compound; space group; case; theory; remark; result
BaSrZnB₂O₆; Cm, monoclinic; -; r2SCAN+D3(BJ); -; theoretical Eg 4.54 eV
YNbO4; P2/c; -; DFT (PBEsol); -; "orientationally averaged electronic relative permittivity εr,∞ 4.983; static refractive index n(0) averaged over directions 2.232"
Fe₅Sn; P3̄m1, trigonal; -; r2SCAN meta-GGA; -; volume per atom 13.2 Å³/atom
Ir₃Ga₂Al; P4/mmm, tetragonal; (001)-plane biaxial strain: +0.75%; SevenNet-0 (machine-learned potential); without LO-TO splitting; highest phonon wavenumber at q = 0 (without LO–TO splitting) 321 cm⁻¹
kesterite AZTS; -; -; ωB97X; -; volume per atom 23.6 Å³/atom
MoSTe; Cm, monoclinic; -3% axial strain in the [010] direction; rVV10; -; "strain energy 9.556 meV/atom; σ_uniaxial (tensile > 0) -4.625 GPa"
CaY₂InS; P4/mmm, tetragonal; -; PBEsol+SOC; -; density of states within about 0.2 eV of the Fermi energy 0.428 states/eV per atom
Cd2SeTe; Pmmn; -; r2SCAN meta-GGA; -; volume per atom 25.9 Å³/atom